First-principles data

dissociation of adsorbed N2O into NO* and N* on Ru(0001) bearing 2.9 trimethylenemethane per nm², 1.02 nm² cell, tmm: trimethylenemethane
functional: r2SCAN+rVV10//rev-vdW-DF2
remark: not checked against measurements
ΔrE for separately adsorbed species: -2.10 eV

reaction Hf(N(CH3)2)3(NH2)(Cp)* + H* → Hf(N(CH3)2)2(NH2)(Cp)* + HN(CH3)2* on Hf/N-terminated HfN(100)
functional: rev-vdW-DF2
remark: this method puts whole depositions too far uphill
ΔrE for separately adsorbed species: -0.11 eV

reaction Al(CH3CH(CH2)CH3)I2* → AlI2* + CH3CH(CH2)CH3* on Al/Cu-terminated η2-CuAl(001) (axes b < c < a)
functional: RPBE//rev-vdW-DF2
remark: this method puts whole depositions too far uphill
ΔrE for separately adsorbed species: 0.18 eV

decomposition of surface-bound CFO to surface-bound CO and fluorine adatom on Pt(111)
functional: optB88-vdW//rev-vdW-DF2
remark: not checked against measurements
ΔrE for separately adsorbed species: -0.14 eV

Si0.5Ge0.5(100)(2×1) with two H per dimer (one on each atom), etch step (*GeH)(*Si)2SiH + Cl2(g) → (*Si)2SiHCl + *GeHCl (Cl2 breaking the Si-Ge dimer bond), at the Si that starts bonded to H at 1.49, Si at 2.35, Si at 2.36 and Ge at 2.46 Å, whose 2.46 Å bond breaks, 1.22 nm² cell
functional: RPBE//r2SCAN+rVV10
remark: not checked against measurements; one random arrangement of the alloy; the molecule's second half may instead land elsewhere or escape
energy change on forming the product from the separated reactants: -2.37 eV

cyclo[CH(SiI2)CHCHCHCH]* → (Cp)* + SiI2* on the Mo/Si-terminated tetragonal MoSi2(110) surface
functional: RPBE//rev-vdW-DF2
remark: not checked against measurements
ΔrE for separately adsorbed species: 0.46 eV

bond scission in SiBr2I2* yielding SiBrI2* + Br* on Si-terminated HfSi(210) (axes chosen so that b < c < a)
functional: optB88-vdW//rev-vdW-DF2
remark: not checked against measurements; an adsorbate has partly split
ΔrE for separately adsorbed species: -0.46 eV

reaction AlH(CH3)2* → Al(CH3)2* + H* on Al-terminated RuAl(100) precovered with 1.9 tmm per nm², 1.07 nm² cell, tmm: trimethylenemethane
functional: optB88-vdW//rev-vdW-DF2
remark: this method puts whole depositions too far uphill
ΔrE for separately adsorbed species: 0.73 eV

β-Si3N4(10-10) with 4.5 NH2 and 4.5 NH per nm², etch step (*N)3Si(NH2) + HF(g) + HF(g) → (*N)3SiF + HF(g) + NH3(g) (HF replacing NH2, with a second HF as the proton's relay), 1.32 nm² cell
functional: RPBE//r2SCAN+rVV10
remark: not checked against measurements
E(separated products) − E(separated reactants): -1.20 eV
energy change on forming the adsorbed products from the separated reactants: -1.40 eV
E_des (both gaseous products together): 0.20 eV

SnO2(110) (rutile, P4_2/mnm, clean surface), etch step *Sn + *OH + HBr(g) → *Sn-Br + H2O(g) (HBr turning OH into H2O; once the site has reacted with 1 HBr), 1.29 nm² cell
functional: rev-vdW-DF2//r2SCAN+rVV10
remark: not checked against measurements; sensitive to the slab's thickness
E(separated products) − E(separated reactants): 0.84 eV
net energy change from separated reactants to separated products at the best site located: 0.04 eV
energy change on forming the adsorbed products from the separated reactants: -1.12 eV

H/Ge(111) at a coverage of one H on every top-layer Ge atom, etch step (*Ge)SiI3 → *GeI + SiI2(g) (SiI2 leaving), 1.25 nm² cell
functional: HSE06-D3(BJ)//r2SCAN+rVV10 with a ωB97M-V cluster correction
remark: not checked against measurements
energy change to the adsorbed products prior to desorption: 1.03 eV

CHC(CF3)O* + O* -> CC(CF3)O* + OH* on Ir (100)
functional: optB88-vdW//rev-vdW-DF2
remark: not checked against measurements
ΔrE for separately adsorbed species: 0.27 eV

hydroxylated m-HfO2(-111) surface with 2.3 nm⁻² terminal and 2.3 nm⁻² bridging OH, reaction O-H* + ZrI4 → O-ZrI3* + HI (first ligand exchange), 1.31 nm² cell
functional: rev-vdW-DF2//r2SCAN+rVV10
remark: not checked against measurements; other bonds change too
E(separated products) − E(separated reactants): -1.50 eV
pre-desorption reaction energy E_rxn (vs. separated reactants): -2.15 eV
desorption energy of the gas-phase product: 0.66 eV

AlFI3* → AlFI2* + I* on D0₂₃-ZrAl3(110), Al-terminated
functional: RPBE//rev-vdW-DF2
remark: this method puts whole depositions too far uphill
ΔrE for separately adsorbed species: -1.05 eV

Ta(110) with a terrace F density of 3.3 per nm², etch step *TaOF + *F → TaOF2(g) (the Ta is an adatom, and takes F from the terrace), 1.23 nm² cell
functional: RPBE//r2SCAN+rVV10
remark: not checked against measurements; the open-shell product is less sure
E_rxn to the isolated products: 3.52 eV
desorption energy of the gaseous product from its lowest adsorbed form found: 3.35 eV

reaction SiFN(CH3)2* → N(CH3)2* + SiF* on Si/Ti-terminated C54-TiSi2(131) (axes a < b < c)
functional: RPBE//rev-vdW-DF2
remark: not checked against measurements
ΔrE for separately adsorbed species: 0.16 eV

reaction AlH2(dmap)* → AlH(dmap)* + H* on Ni(111), dmap: 1-dimethylamino-2-propoxide
functional: RPBE//rev-vdW-DF2
remark: this method puts whole depositions too far uphill
ΔrE for separately adsorbed species: 0.54 eV

the reaction CH3CCCCH2* → CH3CC* + CH2C* on Al/Rh-terminated RhAl(110) precovered with 4.9 AlCl per nm², 1.01 nm² cell
functional: r2SCAN+rVV10//rev-vdW-DF2
remark: not checked against measurements; an adsorbed state may be short-lived
ΔrE for separately adsorbed species: 0.10 eV

Si3H8* → SiH3SiH2SiH2* + H* on the Si-terminated Mo3Si(110) surface with 3.7 PF3/nm² preadsorbed, 1.35 nm² cell
functional: rev-vdW-DF2
remark: not checked against measurements; the layer rearranges into a higher form than its reference, and a lower one may exist
ΔrE for separately adsorbed species: -0.25 eV

amorphous SiO2 with 4.1 × 10¹⁴ OH groups/cm², reaction O-H* + O-La(OH)2* → (O)2La(OH)* + H2O (condensation; following O-H* + LaCp3 → O-La(C5H5)2* + CpH and then O-La(C5H5)2* + H2O → O-La(C5H5)(OH)* + CpH and then O-La(C5H5)(OH)* + H2O → O-La(OH)2* + CpH; the grafted La is bonded to two O and three OH of the surface), 1.45 nm² cell
functional: RPBE//r2SCAN+rVV10
remark: not checked against measurements; one patch of a glass that a learned potential made; other bonds change too; the initial surface has a lower form
ΔE_rxn (to separated products): 0.32 eV
surface reaction energy before desorption of the gaseous product: -0.28 eV

the reaction CH3* + O* → CH2* + OH* on Rh(100)
functional: RPBE//rev-vdW-DF2
remark: not checked against measurements
ΔrE for separately adsorbed species: -0.21 eV

reaction Al(CH3CH(CH2)CH3)I2* → AlI2* + CH3CH(CH2)CH3* on Al/Cu-terminated θ-CuAl2(101)
functional: rev-vdW-DF2
remark: this method puts whole depositions too far uphill
ΔrE for separately adsorbed species: 0.34 eV

β-PbF2 (111) surface, ligand transfer F* + HCl → Cl* + HF, which hands Cl to a top Pb atom (originally bonded to 7 F), 1.35 nm² cell
functional: rev-vdW-DF2//r2SCAN+rVV10
remark: not checked against measurements; may include a rearrangement of the surface; other bonds change too
E_rxn, isolated reactants to isolated products: 0.12 eV

NiCl(a) → Ni(a) + Cl(a) dissociation step on the Al-terminated NiAl(100) facet
functional: rev-vdW-DF2
remark: this method puts whole depositions too far uphill
ΔrE for separately adsorbed species: -0.03 eV

amorphous Ta2O5, reaction Ta-O + HCl → Ta-Cl + H-O of one molecule with one Ta-O bond, at one 1.89 Å bond picked for a low transition state, with the attacked Ta bonded to 5 O, and the leaving O to 2 Ta at an angle of 160° to the bond
functional: r2SCAN+rVV10
remark: this method missed its lab check on reaction energies; a learned potential made the glass; the search is unsure in glasses with a metal; the attacked bond doesn't fully break
ΔrE relative to the infinitely separated molecule and glass, negative if exoergic: 0.00 eV

Cl-Si(100) surface (2×1, 1 Cl on each dimer atom), etch step (*Si)2(*SiCl)SiCl + HCl(g) → (*Si)(*SiCl)SiCl2 + *SiH (HCl breaking the Si-Si back bond; doped with As; As in place of a subsurface Si, two bonds from the site), 1.18 nm² cell
functional: HSE06-D3(BJ)//r2SCAN+rVV10
remark: not checked against measurements; a state is metallic, and so sensitive to the k-mesh; for very heavy doping, and the dopant's effect is uncertain by about 0.1 eV; its electronic state is in doubt; other bonds change too; the product probably lies well above its usual form
energy change on forming the product from the separated reactants: 0.88 eV

Si3H8* → SiH3SiH2SiH2* + H* on Si-terminated PtSi(011) (b < a < c) with 6.3 Cl nm⁻² preadsorbed, 1.58 nm² cell
functional: rev-vdW-DF2
remark: not checked against measurements; the surface itself rearranges
ΔrE for separately adsorbed species: 0.16 eV

ALD surface step BH3* + I* → BH2* + HI* on Mo(110) with 6.2 nm⁻² of preadsorbed I, 1.12 nm² cell
functional: r2SCAN+rVV10//rev-vdW-DF2
remark: not checked against measurements
ΔrE for separately adsorbed species: 1.88 eV

dissociation of adsorbed CH3CCH3 into adsorbed CH3CCH2 and H on Ni/Si-terminated NiSi(010) (b < a < c setting)
functional: optB88-vdW//rev-vdW-DF2
remark: not checked against measurements
ΔrE for separately adsorbed species: 0.07 eV

dissociation of adsorbed SiH2Cl2 into adsorbed SiHCl2 and H on the Ni-covered, Si-terminated NiSi2(111) surface (15.6 Ni nm⁻²), 1.15 nm² cell
functional: r2SCAN+rVV10//rev-vdW-DF2
remark: not checked against measurements; an adsorbed state may be short-lived; it may split as it lands
ΔrE for separately adsorbed species: -0.08 eV

cyclo[CH2CH2CH2CH2CH2CH]* -> cyclo[CH2CH2CH2CH2CHCH]* + H* on Si-terminated Mo5Si3(110)
functional: r2SCAN+rVV10//rev-vdW-DF2
remark: not checked against measurements
ΔrE for separately adsorbed species: -0.50 eV

the reaction SiCl2OCH(CH3)2* → CH3CH(CH3)O* + SiCl2* on Si/Ti-terminated Ti5Si3(0001)
functional: r2SCAN+rVV10//rev-vdW-DF2
remark: not checked against measurements; run without spin, with rev-vdW-DF2's change with spin added; the program warned about an electronic state
ΔrE for separately adsorbed species: -1.14 eV